Simulation summary

compound & symmetry & system & functional & remark & result \\
\hline
gaseous RhCl3(CO)2 & - & - & ωB97M-V//ωB97X-D3(BJ) & - & multiplicity of the electronic ground state 1 \\
sphalerite-structure GaN:(Mg,Ge) with 25 at.% Mg and 25 at.% Ge relative to all cations & - & fully relaxed, single Ga24Mg12Ge12N48 SQS & r2SCAN+rVV10 & - & average Bader charge of Ga 1.64 e; average Bader charge of Ge 2.04 e; average Bader charge of Mg 1.69 e; average Bader charge of N -1.75 e \\
isolated W adatom on Cu(111) with 25% Ir in the top layer & - & - & r2SCAN+rVV10 & this method missed its lab check on metal adatoms; the added element's arrangement is assumed; one such structure, met by chance & E_ads (free-atom reference) after it has entered or rearranged the surface -6.790 eV \\
rutile GeO2 & P42/mnm & As on Ge's site, charge 0, spin 1/2, about D2h symmetry, nucleus: As with 6 O at 1.93 to 1.96 Å, part of the defect and with the most spin & hybrid DFT (HSE06) & this charge is never the stable one; the isotropic part lacks core polarization; in a test radical the isotropic part was over 25% off the all-electron value & principal HFCC A(⁷⁵As), smallest in magnitude 8233 MHz; intermediate-magnitude principal value of the ⁷⁵As hyperfine tensor 8240 MHz; largest-magnitude principal value of the ⁷⁵As hyperfine tensor 8247 MHz \\
surface step Al(C2H5)3* + NiCl2* → Al(C2H5)3Cl* + NiCl* on the aluminum-terminated (100) face of NiAl & - & - & optB88-vdW//rev-vdW-DF2 & the same calculation in rev-vdW-DF2 missed its lab check; close to its periodic image, so may depend on the cell's size; the barrier may be far too high, as the path may not begin at the reactant's lowest pose; only an estimate, as no saddle converged & ΔE‡ from the separately adsorbed reactants 0.39 eV \\
Nb_2 cluster on monolayer MoSe2 & - & unreacted with the surface & DFT-PBEsol & the same calculation in r2SCAN+rVV10 missed its lab check; rests on an intact structure that is metastable against reacting with the surface & energy of the non-flat (heaped or upright) geometry referenced to the flat-lying geometry 1.00 eV \\
glassy SiO2 of low density & - & reaction Si-O + HCl → Si-Cl + H-O of one molecule with one Si-O bond, representative scissile bond of 1.62 Å, attacked Si center 4-fold coordinated by O, departing O 2-fold by Si with a bond angle of 129° & r2SCAN+rVV10 & barely checked against measurements; the glass is a bond-switching model; probably about 0.2 eV too low, to judge by coupled cluster on molecules & energy of the activated complex relative to the free gas and the bare glass 1.58 eV; energy barrier relative to the most stable pre-reaction complex at the bond 1.86 eV \\
silicon & - & complex of In at a substitutional site and interstitial Cr, charge 0, spin 5/2, about C3v symmetry, nucleus: Si with 4 Si at 2.32 to 2.42 Å and 1 Cr at 2.50 Å, 2.5 Å from the atom with the most spin, mean of 3 alike & PBEsol on HSE06 geometries & the isotropic part lacks core polarization & ²⁹Si a_iso 5.05 MHz; anisotropic part b of the silicon-29 hyperfine interaction (where A∥ = a + 2b) 1.04 MHz \\
isolated Al adatom at the A-type step (square microfacet) of Co(0001) & - & - & r2SCAN+rVV10 & this method missed its lab check on barriers & upper-terrace diffusion barrier (hopping) 0.063 eV; barrier to adatom hopping along the ascending step edge, on the lower terrace side 0.226 eV; step-descent barrier by hopping, from the upper step edge 0.683 eV; EES (hopping), descent saddle relative to terrace saddle 0.601 eV; energy barrier for an adatom at the upper step edge to descend by exchange with a step-edge atom 0.381 eV; Ehrlich–Schwöbel barrier via atomic exchange (saddle-point energy at the step minus that on the terrace) 0.300 eV \\
W substituting for Co at the coincidence interface of Si-terminated CoSi2(111) with N-terminated WC-type TaN(0001) & - & one solute atom per 0.86 nm², matched at 7:12 surface cells, rotated by 10.9°, TaN strained by -2.2% and -2.2% & RPBE & the same calculation in r2SCAN missed its lab check; an idealized interface, with no sites tried inside the TaN; a lower structure may exist; the clean interface may be only metastable; the conductor would break within itself first; the fracture surfaces are metastable & change in ideal work of separation per segregant atom, Rice-Wang thermodynamic model, segregant on the TaN fracture surface (negative if embrittling) 0.87 eV \\
ZrCl4 on clean Ru(10-10) & - & undissociated, 1.09 molecules/nm² & vdW-DF2 & the same calculation in r2SCAN+rVV10 missed its lab check & electronic adsorption energy ΔE_ads, exothermic negative -2.62 eV \\
Si-H bond cleavage in SiH(SiH3)2-H (Si cluster model) by aqueous HF & - & etchant 1 mol dm⁻³, 1 additional explicit solvent water, direct route with no adduct & ωB97M-V/C-PCM//B3LYP-D4 & this method missed its lab check & effective activation Gibbs energy at 25 °C (maximum rise above the lowest preceding minimum, reactants included) 163.9 kJ mol⁻¹; log10 k (Eyring, per bond, k in s⁻¹, 25 °C, 1 M etchant) -15.9 \\
amorphous ternary oxide containing indium and zinc in a mole ratio of 2 to 1 & - & O atom (bonded to 3 In and 1 Zn; 3.60 Å from the defect) at interstitial H (charge -1; as H on metal; nearest metals Zn at 1.7 Å, In at 1.9 Å, Zn at 2.8 Å, Zn at 3.0 Å and Zn at 3.4 Å) & DFT (r2SCAN) & such values missed their lab check; a learned potential made the glass; usually not the lowest form at this charge; includes a lasting rearrangement of the glass & C_Q(¹⁷O) 3.01 MHz; quadrupolar asymmetry 0.79 \\
ditungsten carbide & P-31m & In impurity, chemical potentials bounded by the elemental phases or spontaneous vacancy formation, competing compounds not considered & DFT (r2SCAN) & not checked against measurements & Q_int (equilibrium, W-rich, from the most stable site) 6.20 eV; Q_int (equilibrium, C-rich, from the most stable site) 6.24 eV \\
bare (111)-oriented rhodium surface & - & ordered monolayer of the carboxylic acid C7HF5O2 (R-COOH → RCOO* + ½ H2, R = pentafluorophenyl), surface density 3.22 molecules per nm², 2 in each cell & r2SCAN+rVV10 on rev-vdW-DF2 geometries & not checked against measurements & grafting energy per molecule from the vapour onto the ungrafted surface (favourable when negative) -1.58 eV; WF of the uncoated surface 5.24 eV \\
SiH3(NMe2) adsorbed on bare monoclinic ZrO2(001) & - & undissociated, 0.93 molecules/nm² & HSE06-D3//r2SCAN+rVV10 & not checked against measurements; the surface is metastable, as it has a lower form; at best metastable, as a reacted form is lower in r2SCAN+rVV10 & electronic adsorption energy ΔE_ads, exothermic negative -2.39 eV \\
hydroxylated anatase TiO2(001), with 4.7 terminal OH per nm² & - & C atom (in C7H20NSi, which has no bond to the surface; bonded to 3 H and C; 2.3 Å above the adsorbate-free surface's top heavy atom) of reacted SiMe3(NEt2) (turned into C7H20NSi (with H from the slab, with no bond to the surface)), coverage 0.78 per nm² & r2SCAN ΔSCF on r2SCAN+rVV10 geometries & its lab check passed, but had no case like this; the real surface's full reconstruction is left out; other products may be lower & C 1s binding energy (referenced to the vacuum level of the adsorbate-free surface, calibrated to one measured line) 290.76 eV \\
SiH3CH3 adsorbed on Si-terminated Mo3Si(110) precovered with 3.7 PF3 per nm² & - & 1.35 nm² cell & rev-vdW-DF2 & the layer rearranges into a higher form than its reference, and a lower one may exist & net QTAIM charge on the adsorbate -0.19 e; change in surface work function after adsorption -0.29 eV; highest harmonic wavenumber of the adsorbate 3063 cm^-1 \\
diffusion of the pair of substitutional S and a vacancy on Si sites along the coincidence interface of tetragonal MoSi2(110) with two sheets of graphene & - & 4:13 surface unit cell match, twist angle 13.9°, graphene strain 2.1% and 1.8% & rev-vdW-DF2 & the same calculation in r2SCAN missed its lab check; an idealized interface; may be too low, as the bulk's cell is small & segregation energy relative to the same defect in bulk MoSi2 (negative = favourable) -2.09 eV \\
diffusion of the interstitial N along the coincidence interface of NiAl(110) with Si-terminated 3C-SiC(111) & - & 10:14 coincidence cell, rotation angle 10.9°, SiC strained by 1.4% and -0.6% & DFT-PBEsol & the same calculation in r2SCAN missed its lab check; an idealized interface & diffusion barrier along [001] 2.34 eV; diffusion barrier along [1-10] 2.26 eV; lowest-direction migration energy relative to bulk 1.75 eV; migration barrier in the easiest direction minus the bulk's, plus the segregation energy -0.78 eV \\
bare (110)-oriented tantalum surface & - & Cl atom (bonded to 3 Ta of the surface; one of 3 alike) of reacted SiCl4 (split into ClSi (on Ta) and 3 × Cl (on Ta)), surface concentration Γ = 0.81 nm⁻² & r2SCAN on r2SCAN+rVV10 geometries & other products may be lower & ground-state partial charge on Cl from Bader analysis -0.70 e; final-state Bader charge of Cl, including the core-hole charge -0.15 e; Bader electrons gained by the adsorbate upon core-hole creation (overestimates the charge transfer) 0.53; difference between the highest and lowest initial-state Cl 2p3/2 shifts of like atoms 0.13 eV \\
amorphous mixed oxide of indium, gallium and zinc in the atomic proportions 2:3:1 & - & Ga atom (bonded to 5 O; 2.34 Å from the defect) at interstitial H (charge -1; as a hydroxyl; nearest metals Ga at 2.3 Å, Ga at 2.3 Å, Ga at 2.7 Å, In at 2.8 Å and In at 2.9 Å) & HSE06 on r2SCAN geometries & such values missed their lab check; a learned potential made the glass; metals trap two of the electrons, and in HSE06 such forms are almost never as stable as charge +1 & ⁷¹Ga NMR quadrupolar coupling parameter C_Q -17.6 MHz \\
amorphous Si3N4 with 4.3 NH2 and 4.3 NH per nm² & - & reaction N-H* + HfCl4 → N-HfCl3* + HCl (first ligand exchange), 1.16 nm² surface cell & RPBE//r2SCAN+rVV10 & r2SCAN+rVV10 missed its lab check on barriers; a lower path may exist; its edge-sharing tetrahedra may be unusually reactive; one patch of a glass that a learned potential made & reverse activation energy, taken as the largest rise from a minimum to a saddle point 0.15 eV \\
nickel disilicide & Fm-3m & migration of the W interstitial & PBEsol on r2SCAN geometries & not checked against measurements & barrier to long-range 3D migration 5.45 eV; dissolution energy of W at the rate-limiting saddle point (reference: bulk tungsten) 6.19 eV \\